{"compound": "initially clean Al(110) after adsorption of 1.1 Br atoms per nm²", "system": "removal of one surface atom as AlBr(g), 0.90 nm² cell", "method": "r2SCAN+rVV10", "remark": "not checked against measurements; an upper bound", "lowest removal energy found among the sites, with any ligands supplied by the surface [eV]": 2.62}
{"compound": "gas-phase negative ion formation via e⁻ + LaFCl2 → LaCl2⁻ + F", "method": "PBE0-D3(BJ)//ωB97X-D3(BJ)", "remark": "not checked against measurements", "thermochemical onset at 0 K [eV]": 5.50}
{"compound": "layer of atomic O on the Al/Ni-terminated NiAl(110) surface", "system": "10.0 O atoms/nm²", "method": "rev-vdW-DF2", "remark": "this method missed its lab check on pure metals", "mean adsorption energy per O atom (O taken from gaseous H2O minus H2, negative if exothermic) [eV]": -1.10}
{"compound": "SiH2Cl(ads) on Si-terminated t-MoSi2(112) (F precoverage = 14.5 nm⁻²)", "system": "1.24 nm² cell", "method": "r2SCAN+rVV10//rev-vdW-DF2", "remark": "the same calculation in rev-vdW-DF2 missed its lab check on clean surfaces; the surface itself rearranges; the layer rearranges into a higher form than its reference, and a lower one may exist; the layer has a lower arrangement that the search missed; may include a further rebuilding of the surface", "E_form (ref. SiH4(g), HCl(g), H2(g)) [eV]": -1.09}
{"compound": "ZnInGaO4 (indium gallium zinc oxide)", "space_group": "R3m", "system": "niobium replacing zinc, with the pure elements as reservoirs", "method": "rev-vdW-DF2 with HSE06 band edges", "remark": "an unsure finite-size correction; not checked against measurements", "formation energy with the Fermi level at midgap [eV]": -5.07, "lowest-formation-energy charge state at midgap [e]": 3}
{"compound": "gaseous Si(vinyl)Cl", "system": "name: chloro(vinyl)silicon", "method": "ωB97M-V//ωB97X-D3(BJ)", "spin multiplicity of the ground state": 1}
{"compound": "reaction 11 Al(C2H5)3(g) + RuF5(g) → RuAl6(s) + 5 Al(C2H5)2F(g) + 23/2 C2H4(g) + 23/2 C2H6(g)", "method": "optB88-vdW//rev-vdW-DF2", "remark": "this method missed its lab check, putting depositions too far uphill", "ΔE_el for the reaction [eV]": -11.39, "Gibbs free energy of reaction at 200 °C and 1 bar partial pressure of each gas [eV]": -21.38, "Gibbs free energy of reaction at 300 °C and 1 bar partial pressure of each gas [eV]": -23.35, "Gibbs free energy of reaction at 400 °C and 1 bar partial pressure of each gas [eV]": -25.25}
{"compound": "w-Al0.67Sc0.33N:Y with Y at 2.08% of cation sites", "system": "stress-free, one quasi-random Al31Sc16YN48 cell, uniform polarization reversal through the layered hexagonal structure", "method": "r2SCAN", "P_s along c (ΔP/2) [μC/cm2]": 109.5}
{"compound": "Si(100)-(2×1) with one NH2 and one H per dimer, all NH2 on the same side of the dimer row", "system": "reaction N-H* + Hf(NEtMe)4 → N-Hf(NEtMe)3* + HNEtMe (first ligand exchange), 1.18 nm² cell", "method": "RPBE//r2SCAN+rVV10", "remark": "not checked against measurements", "adsorption energy of the reactant before it reacts (negative values mean binding) [eV]": 0.82, "overall reaction energy, from separated reactants to separated products [eV]": 0.08, "reaction energy for the lowest-energy site found, between separated reactants and separated products [eV]": 0.17, "energy change from separated reactants to products still adsorbed on the surface [eV]": 1.15, "desorption energy E_des (gaseous product) [eV]": -1.08}
{"compound": "wurtzite CoO(0001) with 5.7 bridging OH per nm² (a model of cobalt's native oxide)", "system": "reaction [C5H7O2]* + HfCl4 → Cl* + [C5H7O2]HfCl3* at a full inhibitor layer of acetylacetone (enol) (bound by Hacac + OH* → C5H7O2* + H2O; 2.8 per nm²), 1.40 nm² cell, gas at 10 Pa", "method": "transition-state theory on r2SCAN+rVV10", "remark": "not checked against measurements; from a constrained structure, not a true saddle; with estimated vibrations", "Arrhenius activation energy for reaction from the adsorbed state (250 °C) [eV]": 0.56, "log10 of the attempt frequency for reaction from the adsorbed state in s⁻¹ at 250 °C": 13.1, "log10[k(250 °C)/s⁻¹] for the adsorbed precursor state reacting": 7.7, "log10 of the probability of reaction per gas-surface collision at 250 °C": 0.0}
{"compound": "clean (0001) surface of ruthenium", "system": "reaction Hf(OtBu)4 → Hf(OtBu)3* + OtBu* (Hf(OtBu)4 = tetrakis(tert-butoxo)hafnium) at a full inhibitor layer of ethanol (bound by EtOH → C2H5O* + ½ H2; 5.7 per nm²), 1.57 nm² cell, gas at 10 Pa", "method": "transition-state theory on optB88-vdW//r2SCAN+rVV10", "remark": "not checked against measurements; from a constrained structure, not a true saddle; the inhibitors move aside, over an unknown barrier; with estimated vibrations", "log10[k(250 °C)/s⁻¹] for the adsorbed precursor state reacting": -24.2}
{"compound": "a (001) superlattice of rutile TiO2 and ZrO2", "system": "7 and 1 cation planes in turn, stress-free, space group Pmna", "method": "r2SCAN+rVV10", "remark": "not checked against measurements", "mean Ti–X distance (X = bonded atom) [angstrom]": 1.953, "minimum bond length around Ti [angstrom]": 1.873, "effective co-ordination number of titanium": 5.8, "Δr_max(Ti) from the ideal site [angstrom]": 0.16, "mean Zr–X distance (X = bonded atom) [angstrom]": 2.077, "minimum bond length around Zr [angstrom]": 2.067}
{"compound": "pristine copper (111) substrate", "system": "C atom (in CO; bonded to O, and to 3 Cu of the surface) of reacted tricarbonyl(1,3-cyclohexadiene)ruthenium (split into C8H8O2Ru (on Cu) and CO (on Cu)), coverage 1.14 per nm²", "method": "r2SCAN on r2SCAN+rVV10 geometries", "remark": "other products may be lower", "ground-state QTAIM charge of C [e]": 0.70, "Bader atomic charge q(C) in the core-hole final state, hole charge counted [e]": 0.00, "number of electrons gained by the adsorbate on core-hole formation from Bader analysis, which overestimates the charge transfer": 1.19}
{"compound": "amorphous indium gallium zinc oxide with an atomic ratio of In:Ga:Zn = 2:1:3", "system": "In atom (neighbours O at 2.08, 2.08, 2.12, 2.15 and 2.33 Å; nearest metal Ga at 3.00 Å; 4.99 Å from the defect) at an O vacancy (charge +1; the missing O was bonded to 1 In and 2 Zn; nearest metals Zn at 1.5 Å, In at 2.0 Å, Zn at 2.6 Å, Zn at 3.3 Å and Zn at 3.4 Å)", "method": "HSE06 on r2SCAN geometries", "remark": "not checked against measurements; a learned potential made the glass; it may ionize in a larger cell; this method's Ga and In couplings were 30 to 70% too small in two measured radicals; the isotropic part lacks core polarization; this form is never the stable one in HSE06", "¹¹⁵In hyperfine tensor average (A_xx + A_yy + A_zz)/3 [MHz]": 92.0, "¹¹⁵In hyperfine coupling tensor principal component (smallest in magnitude) [MHz]": 90.0, "¹¹⁵In hyperfine coupling tensor principal component (intermediate in magnitude) [MHz]": 90.0, "¹¹⁵In hyperfine coupling tensor principal component (largest in magnitude) [MHz]": 97.0}
{"compound": "an extra Zn atom in hydrogenated amorphous silicon carbonitride (SiCN:H) with 39% H", "system": "charge 0, mean over cells", "method": "r2SCAN", "remark": "the glass is a bond-switching model", "q_Bader(Zn) at the starting point of migration [e]": 0.81, "total magnetic moment in the initial state of migration [μB]": 0, "distance from Zn to its nearest atom at the start of migration [angstrom]": 1.67, "elastic strain energy of the glass network at the start of migration [eV]": 4.24}
{"compound": "tetragonal polymorph of HfO2 (P42/nmc) with 3.12% of its cation sites taken by Gd and 3.12% by Ta", "system": "stress-free, one quasi-random Hf30GdTaO64 cell", "method": "r2SCAN", "remark": "not checked against measurements; the tetragonal cell is distorted, and is tetragonal only on average; the cell is held, and may deform if free", "tr(ε_∞)/3": 4.73}